Calculated properties

* wurtzite gallium nitride, defect pair of a Mn substitutional on Ga and an O substitutional on N, charge +1, spin 2, about Cs symmetry, nucleus: Ga with 4 N at 1.94 to 1.98 Å, 3.24 Å from the atom with the most spin: DFT-HSE06 (remark: the isotropic part lacks core polarization) isotropic ⁶⁹Ga hyperfine coupling a 15.2 MHz, axial ⁶⁹Ga hyperfine coupling b (A∥ = a + 2b) 0.88 MHz